r2SCAN+rVV10 gives a free-standing (111) slab of monoclinic (P21/c) HfO2 with 5 cation layers (surface oxygen replaced by fluorine (2 F per O), 1 O exchanged per side per 49 Å²) (remark: not checked against measurements) a surface formation energy (mean of both faces, relative to the crystal and free HF and H2O at 0 K) of 0.90 J m-2, a ΔE vs. bulk m-phase (P21/c) and free HF and H2O at 0 K of 271.8 meV per cation, a ΔE per O → 2 F exchange vs. the bare slab (HF in, H2O out, negative if favorable) of -2.529 eV, an absolute vacuum-level difference between the two surfaces of 0.00 eV and an IE shift vs. bare film (from bulk E_v, avg. of both faces) of 0.68 eV. r2SCAN on r2SCAN+rVV10 geometries gives a freestanding ZrO2 membrane with (112) faces and 8 cation layers, derived from the tetragonal P42/nmc polymorph (hkl for a 3.6 × 3.6 × 5.2 Å cell, 3 O_ads (peroxo) per 37 Å² cell per side) (remark: not checked against measurements) a surface formation energy (mean of both faces, relative to the crystal and free O2 at 0 K) of 2.12 J m-2, a relative energy (references: bulk monoclinic P21/c and free O2, 0 K) of 691.1 meV per cation, a polymorph energy of the bulk from which the slab was cut, measured from the monoclinic (P21/c) bulk of 79.8 meV per cation, an energy to add oxygen from O2 to the adsorbate-free film as peroxide, per added atom (negative if downhill) of 0.313 eV and an absolute vacuum-level difference between the two surfaces of 0.00 eV. LDA on r2SCAN+rVV10 geometries gives a freestanding (111)-oriented Hf0.5Zr0.5O2 thin film 2 cation layers thick, cut from the ferroelectric orthorhombic Pca2_1 phase (c-axis polarization, plane-by-plane Hf/Zr alternation, 1 extra F⁻ on the + surface and as many F in place of O on the − surface per 45 Å² cell) (remark: not checked against measurements) a surface formation energy (mean of both faces, relative to the crystal and free HF and H2O at 0 K) of 0.97 J m-2, a ΔE vs. bulk m-phase (P21/c) and free HF and H2O at 0 K of 733.9 meV per cation, a polymorph energy of the bulk from which the slab was cut, measured from the monoclinic (P21/c) bulk of 43.3 meV per cation, a total-energy change from the pristine slab per charge pair introduced at the surfaces, with HF as reactant and H2O as product (negative = exothermic) of -2.829 eV and a vacuum level of the positively polarized surface relative to the negatively polarized surface of 0.47 eV.